[DFT-PBEsol] P21/c ZrO₂ with 12.5% of the cations replaced by La and 12.5% by Nb, fully relaxed, single Zr₂₄La₄Nb₄O₆₄ SQS (remark: not checked against measurements): ε∞ (mean) = 5.49
[DFT-HSE06] monoclinic (P21/c) ZrO2 with Si on 18.8% of the cation sites, stress-free, one quasi-random Zr26Si6O64 cell (remark: not checked against measurements; a more distorted form of the stress-free monoclinic phase is lower): ε∞ (mean) = 4.31
[r²SCAN+rVV10] P21/c monoclinic phase of HfO₂ with Mn dopants at 9.38% of cation sites and charge-neutralizing O vacancies at 4.69% of sites, fully relaxed, single Hf₂₉Mn₃O₆₁ SQS (remark: not checked against measurements): ε∞ (mean) = 4.52
[DFT-HSE06] Mg,Ta-codoped polar orthorhombic HfO₂ (Pca2₁) with 6.25% Mg and 12.5% Ta on the cation sites, fully relaxed, single Hf₂₆Ta₄Mg₂O₆₄ SQS (remark: not checked against measurements): ε∞ (mean) = 4.45
[DFT (LDA)] P42/nmc tetragonal Hf₀.₅Zr₀.₅O₂, Ga on 6.25% of cation sites, compensating O vacancies on 1.56% of O sites, epitaxially strained to the (001) plane of the polar phase at -1% biaxial strain, in its own lowest-energy orientation, single Hf₁₅Zr₁₅Ga₂O₆₃ SQS (remark: not checked against measurements): ε∞ (mean) = 5.31
[DFT-HSE06] polar orthorhombic (Pca21) HfO₂ with Te on 6.25% of the cation sites, fully relaxed, single Hf₃₀Te₂O₆₄ SQS (remark: not checked against measurements): ε∞ (mean) = 4.53
[DFT-HSE06] lanthanum and titanium co-doped monoclinic Hf₀.₅Zr₀.₅O₂ (P21/c) on 6.25% and 3.12% of cation sites respectively, with 1.56% of O sites vacant for charge compensation, fully relaxed, single Zr₁₅Hf₁₄La₂TiO₆₃ SQS (remark: not checked against measurements): ε∞ (mean) = 4.38
[r²SCAN+rVV10] tetragonal (P42/nmc) HfO2 with Sc on 6.25% of the cation sites and compensating vacancies on 1.56% of the O sites, clamped to the polar phase's (111) plane at -2% biaxial strain, in its own lowest orientation, one quasi-random Hf30Sc2O63 cell (remark: not checked against measurements; the tetragonal cell is distorted, and is tetragonal only on average): ε∞ (mean) = 4.69
[r²SCAN+rVV10] P42/nmc tetragonal ZrO₂, La on 12.5% of cation sites, compensating O vacancies on 3.12% of O sites, fully relaxed, single Zr₂₈La₄O₆₂ SQS (remark: not checked against measurements): ε∞ (mean) = 5.00
[DFT (LDA)] tetragonal (P42/nmc) ZrO2 with La on 6.25% of the cation sites and Ta on 6.25% of the cation sites, stress-free, one quasi-random Zr28La2Ta2O64 cell (remark: not checked against measurements): ε∞ (mean) = 5.58
[DFT-r2SCAN] monoclinic (P21/c) ZrO2 with Al on 3.12% of the cation sites and F on 1.56% of the anion sites, stress-free, one quasi-random Zr31AlO63F cell (remark: not checked against measurements): ε∞ (mean) = 4.77
[DFT-PBEsol] tetragonal P42/nmc ZrO₂ with Ce substituting 6.25% of the cations, epitaxially strained to the (111) plane of the polar phase at -3% biaxial strain, in its own lowest-energy orientation, single Zr₃₀Ce₂O₆₄ SQS (remark: not checked against measurements; the tetragonal cell is distorted, and is tetragonal only on average): ε∞ (mean) = 5.50
[DFT (LDA)] polar orthorhombic (Pca21) Hf0.5Zr0.5O2 with Eu on 6.25% of the cation sites and compensating vacancies on 1.56% of the O sites, stress-free, one quasi-random Hf15Zr15Eu2O63 cell (remark: not checked against measurements): ε∞ (mean) = 5.27
[DFT-r2SCAN] Dy-doped polar orthorhombic Hf₀.₅Zr₀.₅O₂ (Pca2₁) with Dy on 18.8% of cation sites and charge-compensating vacancies on 4.69% of O sites, fully relaxed, single Hf₁₃Zr₁₃Dy₆O₆₁ SQS (remark: not checked against measurements; the polar phase is strongly distorted; a more distorted form of the stress-free polar phase is lower): ε∞ (mean) = 4.66
[DFT (LDA)] tetragonal P42/nmc Hf₀.₅Zr₀.₅O₂ with Si substituting 6.25% of the cations, epitaxially strained to the (111) plane of the polar phase at -1% biaxial strain, in its own lowest-energy orientation, single Hf₁₅Zr₁₅Si₂O₆₄ SQS (remark: not checked against measurements; the tetragonal cell is distorted, and is tetragonal only on average): ε∞ (mean) = 5.21
[r²SCAN+rVV10] tetragonal P42/nmc Hf₀.₅Zr₀.₅O₂ with Ge substituting 6.25% of the cations, epitaxially strained to the (001) plane of the polar phase at -1% biaxial strain, in its own lowest-energy orientation, single Hf₁₅Zr₁₅Ge₂O₆₄ SQS (remark: not checked against measurements): ε∞ (mean) = 4.85
[r²SCAN+rVV10] m-ZrO₂ (P21/c) with Si on 6.25% of cation sites, layered dopant ordering in contiguous cation planes normal to the polar-phase c axis, variable-cell relaxation to zero stress, Zr₃₀Si₂O₆₄ supercell (remark: not checked against measurements; the monoclinic phase is strongly distorted): ε∞ (mean) = 4.73
[DFT (LDA)] P42/nmc tetragonal HfO₂, Gd on 6.25% of cation sites, compensating O vacancies on 1.56% of O sites, epitaxially strained to the (001) plane of the polar phase at +3% biaxial strain, in its own lowest-energy orientation, single Hf₃₀Gd₂O₆₃ SQS (remark: not checked against measurements; the tetragonal cell is distorted, and is tetragonal only on average): ε∞ (mean) = 4.93
[DFT-PBEsol] monoclinic (P21/c) ZrO2 with S on 6.25% of the anion sites, variable-cell relaxation to zero stress, Zr₃₂O₆₀S₄ supercell (remark: not checked against measurements): ε∞ (mean) = 5.91
[DFT (LDA)] polar orthorhombic (Pca21) ZrO2 with Fe on 6.25% of the cation sites and compensating vacancies on 1.56% of the O sites, stress-free, one quasi-random Zr30Fe2O63 cell (remark: not checked against measurements): ε∞ (mean) = 5.68
[DFT (LDA)] P42/nmc tetragonal Hf₀.₅Zr₀.₅O₂, Ba on 9.38% of cation sites, compensating O vacancies on 4.69% of O sites, fully relaxed, single Zr₁₅Hf₁₄Ba₃O₆₁ SQS (remark: not checked against measurements; the tetragonal cell is distorted, and is tetragonal only on average): ε∞ (mean) = 5.26
[DFT-PBEsol] tetragonal (P42/nmc) Hf0.5Zr0.5O2 with Al on 6.25% of the cation sites and compensating vacancies on 1.56% of the O sites, clamped to the polar phase's (111) plane at -1% biaxial strain, in its own lowest orientation, one quasi-random Hf15Zr15Al2O63 cell (remark: not checked against measurements; the tetragonal cell is distorted, and is tetragonal only on average): ε∞ (mean) = 5.21
[r²SCAN+rVV10] tetragonal ZrO₂ (P42/nmc) whose cation sites are 12.5% Gd and 6.25% Si and whose O sites are 3.12% vacant for charge compensation, fully relaxed, single Zr₂₆Gd₄Si₂O₆₂ SQS (remark: not checked against measurements; the tetragonal cell is distorted, and is tetragonal only on average): ε∞ (mean) = 4.85
[r²SCAN+rVV10] Ca,W-codoped polar orthorhombic Hf₀.₅Zr₀.₅O₂ (Pca2₁) with 6.25% Ca and 6.25% W on the cation sites, fully relaxed, single Hf₁₄Zr₁₄Ca₂W₂O₆₄ SQS (remark: not checked against measurements): ε∞ (mean) = 4.96